- amorphous mixed oxide of indium, gallium and zinc in the atomic proportions 1:2:1, O atom (bonded to 1 In, 1 Ga and 1 Zn; 3.24 Å from the defect) at interstitial H (charge -1; as a hydroxyl; nearest metals Zn at 2.5 Å, Ga at 2.5 Å, Ga at 2.6 Å, Zn at 2.9 Å and Ga at 3.1 Å): r²SCAN (remark: not checked against measurements; a learned potential made the glass; it may ionize in a larger cell; metals trap two of the electrons, and in HSE06 such forms are almost never as stable as charge +1; includes a lasting rearrangement of the glass; without the cell's charged background, about 0.2 eV higher per unit of positive charge; with the core hole its sign may differ) O 1s binding energy shift without final-state effects, relative to the O average in the defect-free film -0.10 eV, initial-state O 1s core-level binding energy shift relative to the same atom in the defect-free structure -0.34 eV
- a-In-Ga-O (cation ratio In:Ga = 1:5), O atom (bonded to 1 In and 2 Ga; 2.60 Å from the defect) at an O vacancy (charge +2; the missing O was bonded to 2 In and 2 Ga; nearest metals Ga at 1.7 Å, Ga at 2.2 Å, In at 2.5 Å, In at 2.9 Å and Ga at 3.1 Å): r²SCAN (remark: not checked against measurements; a learned potential made the glass; includes a lasting rearrangement of the glass; without the cell's charged background, about 0.2 eV higher per unit of positive charge; with the core hole its sign may differ) O 1s binding energy shift without final-state effects, relative to the O average in the defect-free film 0.34 eV, initial-state O 1s core-level binding energy shift relative to the same atom in the defect-free structure 0.19 eV